## BiAs in P6₃/mmc, no. 194
r2SCAN+D3(BJ) results
remark: doubtful: it includes the strain energy of another functional's geometry
ΔE (vs. R3m phase): 135.0 meV atom⁻¹

## AgIn in P6̄m2, no. 187, +1% axial strain in the [112̄0] direction
DFT (LDA) results
atomic volume: 19.4 Å³ per atom

## V₂WMoTe₈ in P6̄m2, no. 187
DFT (LDA) results
remark: doubtful: it includes the strain energy of another functional's geometry
formation energy: -0.20 eV/atom

## Ta2WMo2C5 in P3m1
DFT-PBEsol results
density of electronic states g(E) within roughly 0.2 eV on either side of the Fermi level: 0.409 states/eV per atom

## Ag2NiSiO4 in Pc
PBE+U results
magnetic moment per atom: 0.25 μ_B/atom

## Ga2CO in P3m1, -1.5% uniaxial strain along [11-20]
DFT-PBEsol results
density of electronic states g(E) within roughly 0.2 eV on either side of the Fermi level: 0.121 states/eV per atom
total energy per atom referenced to zero strain: 1.520 meV atom⁻¹
uniaxial normal stress (compression negative): -2.675 GPa

## Mg₂CdCu₃O₆ in P3m1, no. 156
DFT-PBE results
formation energy: -1.22 eV/atom

## In2NAs in R3m, +1% uniaxial strain along [0001]
DFT (LDA) results
density of electronic states g(E) within roughly 0.2 eV on either side of the Fermi level: 0.154 states/eV per atom